DFT results

1. bare silicon (100) with p(2×2) dimer buckling, recoil ejection of Si from the surface, one recoil event of 8.431 eV, momentum normal to the surface and toward the vacuum, outermost Si held to the surface by 3 Si–Si bonds, 1.18 nm² cell at 0 K: r2SCAN molecular dynamics elevation of Si relative to its starting height at an elapsed time of 76.47 fs 3.57 angstrom, elevation of Si relative to its starting height at an elapsed time of 93.85 fs 4.04 angstrom, elevation of Si relative to its starting height at an elapsed time of 112.26 fs 4.50 angstrom